DFT results

* SnZnO2 (P4mm): PBE+D3(BJ) mass density 5.351 g/cm³, mean nearest-neighbour distance 2.076 angstrom, unit cell dimension a 3.888 angstrom, unit cell dimension c 4.436 angstrom, mean distance d_avg of the 4 nearest atoms from the Zn site 2.021 angstrom
* ordered Si0.5Sn0.5 (Cm): r²SCAN enthalpy of formation 0.13 eV per atom
* PbSnGe2 (Pmn2_1), biaxially strained by -1% in the (001) plane: PBEsol electronic density of states near the Fermi level (within about 0.2 eV) 0.118 states/eV per atom, energy relative to the unstrained structure 1.200 meV atom⁻¹, average in-plane normal stress (+ tensile, − compressive) -0.683 GPa
* NiO, 2D sheet, in-plane uniaxial ε = +2.4%, ⊥ shortest lattice translation: PBE+U (remark: doubtful) E_vac − E_CBM 2.62 eV
* BiAuSe2 (R-3m): r²SCAN calculated band-gap energy 0.00 eV
* Bi2LiKO6 (R32): PBE0@PBE calculated minimum direct band gap 1.536 eV
* CoPtSi2Ge2 (R-3m): PBE (remark: doubtful: it includes the strain energy of another functional's geometry) enthalpy of formation -0.30 eV per atom
* MoNbS4 (P-6m2), +0.75% axial strain in the [11-20] direction: GFN1-xTB (tight binding) electronic density of states near the Fermi level (within about 0.2 eV) 0.748 states/eV per atom, energy relative to the unstrained structure 0.398 meV atom⁻¹, stress along the uniaxial loading direction (positive for tension) 0.858 GPa
* Hf3Nb2Cr3N8 (Pm): PBE calculated band-gap energy 0.00 eV
* Zn5Ce (P6/mmm): revPBE largest atomic spin magnetic moment 0.669 μB
* Hg3Sb (Pmmm), under 8 GPa: PBEsol mass density 13.79 g/cm³, relative volume change -10.84 %
* cubic CdTe, biaxially strained by -0.5% in the (110) plane: PBE min. optical phonon freq. at Γ (imag. as negative) 136.7 cm⁻¹